{"formula": "AcLaSeTe3Tl2", "sg": "C2/m", "case": "+1% biaxial strain in the (001) plane, other dimensions held", "xc": "GGA-PBEsol", "calculated band gap [eV]": 1.13}
{"formula": "Ag7Ni intermetallic", "sg": "C2/m", "xc": "GGA-PBEsol", "density of states within about 0.2 eV of the Fermi level [states/eV per atom]": 0.404, "shear modulus (Hill average) [GPa]": 35.88, "Young's modulus (Hill average) [GPa]": 98.40, "Poisson's ratio (Hill average)": 0.371, "longitudinal speed of sound in a polycrystal [km/s]": 4.057, "transverse speed of sound in a polycrystal [km/s]": 1.835}
{"formula": "yttrium rhenium platinum silicide (Y2RePt3Si4)", "sg": "P-4m2", "case": "+1.5% biaxial strain in the (001) plane", "xc": "HSE", "volume [Å³ per atom]": 17.2}
{"formula": "La2Pd4Al3Si", "sg": "P-4m2", "xc": "GGA-PBEsol", "bulk modulus [GPa]": 112}
{"formula": "copper zinc gallium sulfide (Cu2ZnGa2S5)", "sg": "Cm", "case": "on the lattice of Cu2ZnIn2S5", "xc": "HSE", "calculated band gap [eV]": 1.30}
{"formula": "In3Sb2Sc3Se4", "sg": "P-1", "xc": "r²SCAN", "formation energy [eV per atom]": -1.03}
{"formula": "ordered BaRu2As1.5P0.5", "sg": "Amm2", "xc": "N12", "formation energy [eV per atom]": -0.77}
{"formula": "Zr2NiPt", "sg": "Pmc21", "xc": "GGA-PBEsol", "volume [Å³ per atom]": 17.5}